crystal & symmetry & case & theory & remark & result & observed \\
\hline
rhombohedral AlRhCo$_{2}$ & R-3m & on the lattice of IrRhCo2 & RPBE & - & electronic density of states near the Fermi level (within about 0.2 eV) 1.157 states/eV per atom; mean Fermi velocity ⟨v$_{F}$⟩ 2.476 10⁵ m/s; spin polarization ratio near the Fermi energy -40.82 %; largest atomic spin magnetic moment 1.389 Bohr magnetons & - \\
orthorhombic Ag$_{2}$CuSn & Pmn2$_{1}$ & at 20 GPa & SCAN & - & electronic density of states near the Fermi level (within about 0.2 eV) 0.210 states/eV per atom & - \\
rock-salt EuS & - & -1.6% uniaxial strain along [111] & TPSS & doubtful & electronic density of states near the Fermi level (within about 0.2 eV) 0.830 states/eV per atom; spin polarization ratio near the Fermi energy 83.40 % & - \\
orthorhombic CdSnHg$_{2}$Se$_{4}$ & Pmmm & - & WC & - & electronic density of states near the Fermi level (within about 0.2 eV) 0.200 states/eV per atom & - \\
rhombohedral Co$_{3}$PtGeSi$_{3}$ & R3 & - & GGA-PBEsol & - & electronic density of states near the Fermi level (within about 0.2 eV) 0.460 states/eV per atom & - \\
tetragonal SnZr$_{2}$CGe$_{2}$ & I-4m2 & -4.5% biaxial strain in the (001) plane, other dimensions held & GGA-PBE & - & electronic density of states near the Fermi level (within about 0.2 eV) 0.407 states/eV per atom; elastic strain energy 55.24 meV per atom; average of the two in-plane principal stresses (tension taken as positive) -8.872 GPa & - \\
tetragonal TaNbRu$_{2}$ & P4/mmm & +3% biaxial strain in the (100) plane, other dimensions held & GGA-PBEsol & - & electronic density of states near the Fermi level (within about 0.2 eV) 0.888 states/eV per atom; average of the two in-plane principal stresses (tension taken as positive) 15.36 GPa & - \\
delta-TaN & Fm-3m & - & DFT-LDA & - & electronic density of states near the Fermi level (within about 0.2 eV) 0.359 states/eV per atom; mean Fermi velocity ⟨v$_{F}$⟩ 10.53 10⁵ m/s; Hill shear modulus 140.4 GPa; VRH-averaged elastic modulus E 374.8 GPa; C$_{11}$ 833.0 GPa; C$_{12}$ 150.3 GPa & TaN (ε, P-62m): Young's modulus 575.65 GPa (293 K) \\